TlI7 (thallium iodide) (space group P2_12_12) by r²SCAN+rVV10 => volume per atom 41.2 Å³ per atom
HfO2 (hafnium(IV) oxide) (space group P-43m) by hybrid DFT (HSE06) => calculated bandgap energy 6.04 eV [lab value: HfO2 (monoclinic, P21/c): band gap 5.7 eV]
KCuSc2S4 (potassium copper scandium sulfide) (space group Cmcm) by DFT (r2SCAN) => density ρ 3.30 g/cc, energy above the lowest-energy combination of other phases 7 meV per atom, atomisation energy per atom 4.83 eV atom⁻¹
NaRaSF (space group R-3m) by DFT (r2SCAN) => calculated Eg^dir 3.33 eV
ZrVF6 (zirconium vanadium fluoride) (space group Fm-3m) by r²SCAN+U => density ρ 3.13 g/cc, energy above the lowest-energy combination of other phases 2 meV per atom
LiZnInN2 (lithium zinc indium nitride) (space group P-4m2) by r²SCAN+rVV10 => magnetic moment 0.00 Bohr magnetons per atom
Sr2Mn2SbAs3 (space group Pmn2_1) by r²SCAN+rVV10 => magnetic moment 0.00 Bohr magnetons per atom
Lu2Ir3Si5 (lutetium iridium silicide) (space group Ibam) by DFT (r2SCAN) => density ρ 10.99 g/cc, energy above the lowest-energy combination of other phases -26 meV per atom, atomisation energy per atom 6.32 eV atom⁻¹, density of states at the Fermi level 0.31 per eV per atom